Calculated properties

Q: What does r²SCAN+rVV10 give for LaMg₂AsS₅ (P6₃/mmc)?
A: The volume is 24.4 Å³/atom.

Task: estimate the r²SCAN+rVV10 result for YMoSbO₇ (R3̄).
Answer: volume 14.7 Å³/atom

Q: What does DFT-r2SCAN give for BaCaSn₄ (R3̄m)?
A: The volume is 34.1 Å³/atom.

Task: estimate the DFT-r2SCAN result for Sr2Ca2MnTiGe2O12 (P1).
Answer: volume 10.9 Å³/atom

Q: What does r²SCAN+rVV10 give for WAsO₄ (C2/m)?
A: The volume is 13.8 Å³/atom.

Q: What does r²SCAN+rVV10 give for MnVSe₃F (C2/m)?
A: The volume is 19.1 Å³/atom.

Q: What does DFT-r2SCAN give for BaLaNb₂O₇ (Imma)?
A: The volume is 14.3 Å³/atom.

Task: estimate the DFT-r2SCAN result for calcium yttrium aluminate (I4mm).
Answer: volume 11.2 Å³/atom

Q: What does r²SCAN+U give for MnScThO₅ (Pnma)?
A: The volume is 13.2 Å³/atom.

Q: What does DFT-r2SCAN give for Mn3Ga2 (I4/mmm)?
A: The volume is 14.2 Å³/atom.

Task: estimate the DFT-r2SCAN result for Mn₂SnGe (Cmcm).
Answer: volume 19.0 Å³/atom

Task: estimate the r²SCAN+U result for Ni₂O (Imma).
Answer: volume 10.8 Å³/atom

Task: estimate the DFT-r2SCAN result for CaMgIn₂O₅ (Pbam).
Answer: volume 12.1 Å³/atom

Q: What does DFT-r2SCAN give for Ti6MnGe (F4132)?
A: The volume is 16.1 Å³/atom.

Q: What does DFT-PBEsol give for FeRhGa₂ (Fm3̄m)?
A: The volume is 12.5 Å³/atom.

Q: What does DFT-r2SCAN give for Ta₅B₃ (I4/mcm)?
A: The volume is 13.2 Å³/atom.

Task: estimate the DFT-r2SCAN result for HfMnSn₂ (P2₁).
Answer: volume 21.1 Å³/atom

Task: estimate the DFT-r2SCAN result for Cu₁₁O₈(AsO₄)₂ (P1̄).
Answer: volume 10.8 Å³/atom

Q: What does DFT-r2SCAN give for Ca3O2 (P-3)?
A: The volume is 19.3 Å³/atom.

Task: estimate the r²SCAN+rVV10 result for AlO(NO3) (Pcca).
Answer: volume 10.6 Å³/atom

Q: What does DFT-r2SCAN give for CaIr3 (R3m)?
A: The volume is 17.0 Å³/atom.

Q: What does r²SCAN+rVV10 give for BiSc₂Se₅ (C2/c)?
A: The volume is 26.3 Å³/atom.

Task: estimate the r²SCAN+rVV10 result for ScBi₃As₄ (P4/mmm).
Answer: volume 23.9 Å³/atom

Task: estimate the DFT-r2SCAN result for Ba₃Cu₂Ga (P3̄m1).
Answer: volume 37.6 Å³/atom